CoGeF4 (Pmn21); DFT (LDA); largest spin moment on one atom: 2.622 μB
MnN2O2 (P-3m1); DFT-PBEsol; largest spin moment on one atom: 2.845 μB